Simulation summary

(111) face of bare rhodium, ordered monolayer of the alkyne C12H5F17 (R-C≡CH → RCC* + ½ H2, R = 1H,1H,2H,2H-perfluorodecyl), Γ = 3.22 molecules nm⁻², 2/cell / r²SCAN+rVV10 on rev-vdW-DF2 geometries (remark: not checked against measurements) / reaction energy per molecule (from the uncoated surface and the gas, negative if favourable): -3.11 eV / work function of the uncoated surface: 5.24 eV
clean (110) surface of tantalum, Ru atom (in C5H5Ru; bonded to 5 C, and to 4 Ta of the surface) of the adsorbed product of the step RuCp2 → Ru(C5H5)* + C5H5*, adsorbed at a surface density of 0.81 × 10¹⁴ per cm² / r²SCAN ΔSCF on r²SCAN+rVV10 geometries (remark: not checked against measurements; the product may have lower forms; less sure for a transition metal in a compound) / core-level Ru 3d5/2 binding-energy shift (relative to Ru bonded to 10 C in gaseous RuCp2, after adding the adsorbate-free surface's work function): -1.36 eV / initial-state part of the Ru 3d5/2 shift (relative to Ru bonded to 10 C in gaseous RuCp2, after adding the adsorbate-free surface's work function): 1.68 eV / final-state (screening) part of the Ru 3d5/2 shift (relative to Ru bonded to 10 C in gaseous RuCp2, after adding the adsorbate-free surface's work function): -3.04 eV
fluorinated α-Al2O3(0001), θ(F) = 15.3 nm⁻², reaction Al* + 3 F* + 3 Hacnac(g) → Al vacancy + Al(acnac)3(g) + 3 HF(g) (acnac = 4-iminopent-2-en-2-olate) at a top Al atom (originally bonded to 3 O and 3 F), periodic surface cell, 1.37 nm² in area / RPBE//r²SCAN+rVV10 (remark: r2SCAN+rVV10 missed its lab check on which materials etch) / overall reaction energy per atom removed: 3.01 eV
the transition state in the aqueous cleavage of the Ti-O bond of Ti(OH)3-OTi(OH)3 (a cluster model of TiO2) by water (helped by NH3), 3 further explicit waters, etchant at 1 mol/L, hydrolysis; at this point: Ti-O breaks / ωB97M-V/SMD//B3LYP-D4 / Ti-O Wiberg bond order (bond to the leaving group): 0.06
pristine CoSi2(111) terminated by a complete Si–Co–Si triple layer, surface Co atom (bonded to 7 Si, and to Sn of the adsorbate; 0.5 Å below the adsorbate-free surface's top heavy atom) beside reacted SnCl4 (split into Cl2Sn (on Co and Si) and 2 × Cl (on Co and Si)), adsorbed at a surface density of 0.91 × 10¹⁴ per cm² / r²SCAN ΔSCF on r²SCAN+rVV10 geometries (remark: its lab check passed, but had no case like this; other products may be lower) / core-level Co 2p3/2 binding-energy shift (relative to the substrate's own line): 0.26 eV / initial-state part of the Co 2p3/2 shift (relative to the substrate's own line): 0.29 eV / final-state (screening) part of the Co 2p3/2 shift (relative to the substrate's own line): -0.03 eV
reaction Al(CH3)3* → Al(CH3)2* + CH3* on Al-terminated θ-CuAl2(001) precovered with 2.2 Me-amd per nm², 1.83 nm² cell, Me-amd: N,N'-dimethylacetamidinate / RPBE//rev-vdW-DF2 (remark: the layer has a lower arrangement that the search missed; the clean surface's cell may differ in width) / energy of the transition state less that on the clean surface, both relative to the gas: 0.83 eV
single Sc atom on freestanding GaSe monolayer with one Se vacancy in the top Se layer / HSE06+rVV10 on r²SCAN+rVV10 geometries (remark: the same calculation in r2SCAN+rVV10 missed its lab check; may not be converged) / energy relative to the free atom (at the transition state for passing through): -2.76 eV / energy relative to an adatom on the pristine sheet (at the transition state for passing through): -0.57 eV
ZnMgSe2 in P-4m2, iron at the magnesium position (Fe(Mg)), atomically ordered alloy / HSE06 (remark: this method missed its lab check on levels) / emission width at 300 K (electron capture at charge +1): 0.32 eV